Calculations on a neutral missing antimony atom (8-fold site) in tetragonal K1 Mg4 Sb3 (space group P4/mmm) (32 atoms per supercell, pure elements as reference) with GGA-PBEsol (remark: doubtful) yield an E_form of 2.79 eV.
Calculations on a neutral bismuth-on-silver antisite in cubic Ag4 Bi1 In1 (space group F-43m) (24 atoms per supercell, pure elements as reference) with HSE (remark: doubtful: it includes the strain energy of another functional's geometry) yield an E_form of 0.73 eV.
Calculations on a neutral In interstitial in In6GaAs6Sb (space group P1) (28-atom cell, from the pure elements) with DFT-LDA (remark: doubtful: it includes the strain energy of another functional's geometry) yield an E_form of 1.54 eV.
With SOGGA, we obtain for a neutral Hf-on-Zr antisite in HfZr3Se8 (space group R-3m) (24-atom cell, from the pure elements) (remark: doubtful: it includes the strain energy of another functional's geometry) an E_form of 0.04 eV.
With GGA-PBEsol, we obtain for a neutral Mn vacancy (8-fold site) in Ti2WMn3 (space group P4/mmm) (24-atom cell, from the pure elements) an E_form of 2.21 eV.
With GGA-PBEsol, we obtain for a neutral aluminum-on-zinc antisite (site 1 of 2) in tetragonal Al1 Zn3 Zr4 (space group P4/mmm) (32 atoms per supercell, pure elements as reference) an E_form of -0.36 eV.
With optB88-vdW, we obtain for a neutral S vacancy (site 1 of 2) in Pb3SnS2Se2 (space group Pmm2) (32-atom cell, from the pure elements) (remark: doubtful: it includes the strain energy of another functional's geometry) an E_form of 2.42 eV.
With GGA-PBEsol, we obtain for a neutral missing titanium atom (8-fold site) in tetragonal Ru2 Ta1 Ti3 (space group P4/mmm) (24 atoms per supercell, pure elements as reference) an E_form of 4.16 eV.